DFT results

## InS [C2/m]
r2SCAN results
net spin moment: 0.00 μB per atom

## tetragonal magnesium gold oxide MgAu₂O₄ [I4₁/a]
B3LYP results
net spin moment: 0.00 μB per atom

## C14 Laves phase ZrTc₂
r2SCAN results
net spin moment: 0.00 μB per atom

## orthorhombic titanium niobium silicide Ti₂NbSi [Cmcm]
r2SCAN results
net spin moment: 0.00 μB per atom

## tetragonal CaH₂ (calcium hydride) [P4₂/mnm]
r2SCAN results
net spin moment: 0.00 μB per atom

## tetragonal lanthanum nickel silicide LaNi₂Si₂ [I4/mmm]
r2SCAN results
net spin moment: 0.00 μB per atom

## cubic intermetallic Ni₇Be [Fm-3m]
r2SCAN results
net spin moment: 0.53 μB per atom

## monoclinic Pt₆SbS₁₁ [P2/m]
r2SCAN results
net spin moment: 0.00 μB per atom